Relaxed structures from a DFT study of gaseous CrCp(NH2); name: amido(cyclopentadienyl)chromium

They can include metastable forms and fragments. An ion may have rearranged or come apart. Learned potentials proposed many of the starting structures.

The neutral form of CrCp(NH2) (5 C, 1 Cr, 7 H and 1 N atoms, quintet), relaxed in ωB97X-D3(BJ):
14
pbc="F F F"
Cr -0.17 -0.794 0.432
C 0.094 0.364 -1.564
C -0.968 0.96 -0.814
C -0.419 1.523 0.368
C 0.963 1.202 0.391
C 1.285 0.513 -0.821
H -0.009 -0.134 -2.528
H -2.013 1.01 -1.122
H -0.97 2.056 1.143
H 1.671 1.473 1.175
H 2.274 0.153 -1.106
N -0.507 -2.427 1.298
H -1.024 -2.556 2.159
H -0.205 -3.344 0.99

The cation of CrCp(NH2) (5 C, 1 Cr, 7 H and 1 N atoms, charge +1, quartet), relaxed in ωB97X-D3(BJ):
14
pbc="F F F"
Cr -0.135 -0.523 0.789
C 1.319 0.927 -0.035
C 0.801 0.095 -1.07
C -0.608 0.325 -1.153
C -0.949 1.299 -0.168
C 0.24 1.669 0.516
H 2.361 0.969 0.29
H 1.374 -0.606 -1.679
H -1.3 -0.167 -1.837
H -1.952 1.679 0.033
H 0.307 2.377 1.344
N -0.422 -2.295 0.932
H -0.483 -2.997 0.202
H -0.553 -2.752 1.834

The anion of CrCp(NH2) (5 C, 1 Cr, 7 H and 1 N atoms, charge -1, sextet), relaxed in ωB97X-D3(BJ):
14
pbc="F F F"
Cr -0.171 -0.703 0.985
C 0.082 0.331 -1.551
C -0.959 1.018 -0.878
C -0.405 1.623 0.286
C 0.989 1.316 0.319
C 1.286 0.517 -0.821
H -0.03 -0.27 -2.457
H -2.009 1.048 -1.178
H -0.94 2.252 1.002
H 1.706 1.668 1.063
H 2.267 0.109 -1.08
N -0.689 -2.635 1.213
H -1.144 -2.929 2.072
H 0.016 -3.344 1.027

The neutral form of Cr(NH2) (1 Cr, 2 H and 1 N atoms, sextet), relaxed in ωB97X-D3(BJ):
4
pbc="F F F"
Cr 0.463 -0.794 1.418
N 0.078 0.2 -0.155
H 0.186 -0.22 -1.07
H -0.727 0.814 -0.193

The cation of Cr(NH2) (1 Cr, 2 H and 1 N atoms, charge +1, quintet), relaxed in ωB97X-D3(BJ):
4
pbc="F F F"
Cr 0.457 -0.794 1.41
N -0.043 0.076 -0.134
H 0.297 -0.124 -1.073
H -0.711 0.842 -0.203

The anion of Cr(NH2) (1 Cr, 2 H and 1 N atoms, charge -1, quintet), relaxed in ωB97X-D3(BJ):
4
pbc="F F F"
Cr 0.433 -0.832 1.43
N 0.11 0.258 -0.161
H 0.225 -0.194 -1.065
H -0.768 0.768 -0.203
